Calculated properties

Task: estimate the ωB97M-V/SMD//B3LYP-D4 result for the second transition state of water-phase Si-N scission in the silicon nitride model Si(NH₂)₂(OH)-NHSiH₃ by F⁻ (1 further explicit water, etchant at 1 mol/L, associative path; at this point: H transfer).
Answer: Si-N Wiberg bond order (bond to the leaving group) 0.43, IAO atomic charge at the Si centre 1.79 e and IAO partial charge of the leaving nitrogen atom -1.04 e

Task: estimate the ωB97M-V/SMD//B3LYP-D4 result for the first intermediate for cleavage by aqueous F⁻ of the Si–N bond joining SiF₃ to NHBH₂ in a SiBN cluster model (3 further explicit waters, etchant at 1 mol/L, associative path; at this point: adduct).
Answer: Si-N Wiberg bond order (bond to the leaving group) 0.69, IAO atomic charge at the Si centre 2.01 e and IAO partial charge of the leaving nitrogen atom -0.97 e

Task: estimate the ωB97M-V/SMD//B3LYP-D4 result for the second transition state for cleavage of the Si-N bond in the silicon nitride cluster model Si(NHSiH₃)(OH)₂-NHSiH₃ by aqueous HF₂⁻ (3 further explicit waters, etchant at 1 mol/L, associative path; at this point: 2 H transfers).
Answer: Si-N Wiberg bond order (bond to the leaving group) 0.76, IAO atomic charge at the Si centre 1.81 e and IAO partial charge of the leaving nitrogen atom -1.18 e

Q: What does ωB97M-V/SMD//B3LYP-D4 give for TS1 for Si-N hydrolysis of SiF₃-N(CH₃)₂ (SiCN cluster model) in water (3 further explicit waters, in pure water, associative path; at this point: Si-O forms)?
A: The Si-N Wiberg bond order (bond to the leaving group) is 0.81, the IAO atomic charge at the Si centre is 2.02 e, the IAO partial charge of the leaving nitrogen atom is -0.72 e and the Wiberg bond index of the forming Si–O bond is 0.12.

Q: What does ωB97M-V/SMD//B3LYP-D4 give for the third transition state for Si–N bond cleavage by aqueous H₃PO₄ in the silicon nitride cluster model SiF₃-N(SiH₃)₂ (1 further explicit water, etchant at 1 mol/L, associative path; at this point: Si-N breaks)?
A: The Si-N Wiberg bond order (bond to the leaving group) is 0.18, the IAO atomic charge at the Si centre is 2.08 e and the IAO partial charge of the leaving nitrogen atom is -1.15 e.

Q: What does ωB97M-V/SMD//B3LYP-D4 give for the third transition state for Si–N bond breaking in aqueous silicon nitride etching by H2O with the aid of H₃PO₄ (cluster model SiF₃-NHSi(NH₂)₃) (3 further explicit waters, etchant at 1 mol/L, associative path; at this point: H transfer)?
A: The Si-N Wiberg bond order (bond to the leaving group) is 0.59, the IAO atomic charge at the Si centre is 1.99 e and the IAO partial charge of the leaving nitrogen atom is -1.07 e.

Task: estimate the ωB97M-V/SMD//B3LYP-D4 result for the sixth transition state in the aqueous cleavage of the Si-N bond of Si(NH2)2(OH)-NHSiH3 (a cluster model of silicon nitride) by HF (6 further explicit waters, etchant at 1 mol/L, associative path; at this point: H transfer).
Answer: Si-N Wiberg bond order (bond to the leaving group) 0.42, IAO atomic charge at the Si centre 1.79 e and IAO partial charge of the leaving nitrogen atom -0.93 e

Task: estimate the ωB97M-V/SMD//B3LYP-D4 result for the fourth transition state in the aqueous cleavage of the Si-N bond of Si(CH3)(NH2)2-NHSiH3 (a cluster model of SiCN) by water (helped by NH3) (3 further explicit waters, etchant at 1 mol/L, associative path; at this point: H transfer).
Answer: Si-N Wiberg bond order (bond to the leaving group) 0.41, IAO atomic charge at the Si centre 1.66 e and IAO partial charge of the leaving nitrogen atom -0.95 e

Q: What does ωB97M-V/SMD//B3LYP-D4 give for the second intermediate in the aqueous cleavage of the Si-N bond of Si(NH2)2(OH)-NH2 (a cluster model of silicon nitride) by HO2⁻ (keeping its O-O bond) (3 further explicit waters, etchant at 1 mol/L, associative path; at this point: adduct)?
A: The Si-N Wiberg bond order (bond to the leaving group) is 0.37, the IAO atomic charge at the Si centre is 1.74 e and the IAO partial charge of the leaving nitrogen atom is -0.77 e.